Computed values

[HISS] PuGe2 (P6/mmm) (remark: not the ground state): calculated E_g = 0.0 eV
[optB88-vdW] Sr2AlNbO6 (strontium aluminum niobate) (Fm-3m): formation energy per atom = -3.5 eV/atom
[DFT-r2SCAN] CdHfF6 (P4/mmm), P4/mmm order with 67% unlike pairs: median of the energy distribution of optical transitions = 12.67 eV, energy relative to the Fm-3m ordering = 63.42 meV/atom
[mBEEF] SnGe9 (I-4m2): N(E) within ~0.2 eV of E_F = 0.010 states/eV per atom
[DFT-HSE06] SrSc2ZrO6 (P4/mmm) (remark: doubtful): calculated E_g = 2.6 eV
[HSE06+D3(BJ)] NbWS4 (R3m) (remark: doubtful: it includes the strain energy of another functional's geometry): formation energy per atom = -1.1 eV/atom
[DFT-PBEsol] Sr4GaSi3 (Pmm2), -1% uniaxial strain along [001]: N(E) within ~0.2 eV of E_F = 0.380 states/eV per atom, E_strained − E_unstrained = 0.462 meV/atom, uniaxial stress σ (positive in tension) = -0.590 GPa
[DFT-r2SCAN] ZrSi2 (zirconium disilicide) (P6422): calculated density = 4.907 g/cm^3, mean nearest-neighbour distance = 2.693 Å, unit-cell parameter a = 5.005 Å, c-axis lattice parameter = 6.896 Å, average distance from the Zr site to its 10 nearest neighbors = 2.830 Å [lab value: ZrSi2 (orthorhombic, Cmcm): density = 4860 kg/m³]
[optB88-vdW+U] Na2ZnSiTe4 (I-4): atomic volume = 33 Å^3/atom
[DFT-HSE06] Cr2CoGe (P4/mmm) (remark: without LO-TO splitting): maximum zone-center phonon frequency (no LO-TO splitting) = 335 cm⁻¹
[DFT-PBEsol] Pt5Au (P-62m), on the lattice of Pt5Cu: c33 = 507.4 GPa, c44 = 48.96 GPa, Poisson's ratio (Voigt–Reuss–Hill average) = 0.407, longitudinal wave speed c_L in a polycrystal = 4.455 km/s, isotropic aggregate V_S = 1.767 km/s, θ_D from the mean sound velocity = 243.9 K
[rSCAN] TiAl2 (Pmmn), +1.5% biaxial strain in the (001) plane, other dimensions held: N(E) within ~0.2 eV of E_F = 0.623 states/eV per atom
[DFT-PBEsol] Cs2LuScS4 (R-3m): lowest Γ-point phonon frequency excluding acoustic modes (imaginary reported as negative) = 44.41 cm⁻¹
[DFT-PBEsol] Pt2CuAl (P4/mmm): atomic volume = 14 Å^3/atom
[DFT-r2SCAN] Bi2WO6 (BWO) (C2/m), -3% biaxial strain in the (100) plane, other dimensions held (remark: doubtful): effective mass of electrons = 2.15 m₀
[DFT-r2SCAN] AgNiCuAl (Pmmm): atomic volume = 13 Å^3/atom